{"formula": "gaseous SiH(NHMe)", "case": "name: hydrido(methylamido)silicon", "xc": "binary-encounter-Bethe (BEB) theory on Hartree-Fock orbitals with an ωB97M-V threshold", "remark": "not checked against measurements", "peak total electron-impact ionization cross section [Å²]": 9.10, "electron energy at the peak of the ionization cross section [eV]": 66}
{"formula": "wurtzite Al0.75Sc0.25N co-doped with Mg (8.33% of cation sites) and Ti (8.33% of cation sites)", "case": "zero stress, one Al28Sc12Ti4Mg4N48 special quasirandom structure (SQS), single-domain", "xc": "r2SCAN+rVV10", "remark": "this method missed its lab check", "piezoelectric constant d33 [pm/V]": 24.4, "piezoelectric constant d31 [pm/V]": -8.7, "piezoelectric constant d15 [pm/V]": -2.2, "piezoelectric constant d33,f of a clamped film (along c) [pm/V]": 12.92}
{"formula": "YF3(010) surface", "case": "reaction Y(CH3)* + F* + CH4(g) → Y(CH3)2* + HF(g) at a top Y atom (originally bonded to 8 F), surface unit cell of 1.66 nm²", "xc": "r2SCAN+rVV10", "remark": "not checked against measurements", "reaction energy of the ligand's uptake [eV]": 3.02}
{"formula": "(101) surface of α-cristobalite SiO2 with a single-silanol density of 4.9 nm⁻²", "case": "Mo atom (in C8H19MoN2; bonded to H and 2 N, and to O of the surface) of the adsorbed product of the step O-Mo(NtBu)2(NMe2)* → O-MoH(NtBu)2* + MeN=CH2 (earlier: Mo(NtBu)2(NMe2)2 binds at O-H and loses NMe2 as HNMe2), surface coverage 0.61 nm⁻²", "xc": "PBEsol ΔSCF on r2SCAN+rVV10 geometries", "remark": "not checked against measurements; the product may have lower forms; less sure for a transition metal in a compound", "core-level Mo 3d5/2 binding-energy shift (relative to Mo bonded to 4 N in gaseous Mo(NtBu)2(NMe2)2) [eV]": 0.75}
{"formula": "elemental silicon", "case": "substitutional selenium", "xc": "DFT (r2SCAN)", "remark": "may be far off, from a poor partition", "Bader charge of the Se atom (defect charge +2) [e]": -0.98, "Bader charge of the Se atom (defect charge +1) [e]": -0.89, "Bader charge of the Se atom (defect charge 0) [e]": -0.84}
{"formula": "CH3CHCH2(ads) on CoSi2(111) with Si termination", "xc": "r2SCAN+rVV10//rev-vdW-DF2", "remark": "the same calculation in rev-vdW-DF2 missed its lab check", "adsorption energy (negative if bound) [eV]": -0.95, "formation energy (against CH4(g) and H2(g)) [eV]": 2.21}
{"formula": "tungsten silicide", "sg": "I4/mmm, no. 139", "case": "vacancy-mediated migration of indium, on the Si sublattice, in a pair with one Si vacancy", "xc": "DFT (r2SCAN)", "remark": "not checked against measurements; activation energies built on it missed their lab check", "migration barrier (within the (001) plane) [eV]": 0.89, "upper bound on the migration barrier (in all three dimensions) [eV]": 1.79, "top of the highest hop in which the guest moves (above the lowest guest-vacancy pair) [eV]": 0.53}
{"formula": "reaction SiF2Cl(g) + e⁻ → SiF2⁺(g) + Cl⁻(g) + e⁻", "xc": "PBE0-D3(BJ)//ωB97X-D3(BJ)", "remark": "not checked against measurements", "thermochemical threshold energy at 0 K [eV]": 9.89}